First-principles data

formula  case  functional  remark  result
free-standing (100) slab of antipolar orthorhombic (Pbca) HfO2 with 6 cation layers  clean (2×1) slab, indexed to a 10.0 Å × 5.2 Å × 5.0 Å cell  one-shot HSE06 on r2SCAN+rVV10 orbitals and geometries  not checked against measurements  surface energy γ (mean of both faces) 1.8 J/m2; energy difference E − E_m (m: bulk monoclinic P21/c phase) 538.9 meV per cation; parent-crystal ΔE vs. bulk monoclinic (P21/c) 56.9 meV per cation
a free-standing (111) film of 5 cation layers cut from cubic (Fm-3m) ZrO2  in-plane lattice relaxed, with areas as cut, bare, held to its symmetry  r2SCAN on r2SCAN+rVV10 geometries  not checked against measurements; keeps its phase only while its symmetry is held  surface energy γ (mean of both faces) 0.9 J/m2; energy difference E − E_m (m: bulk monoclinic P21/c phase) 427.3 meV per cation; abs(E_vac(top face) − E_vac(bottom face)) 0.00 eV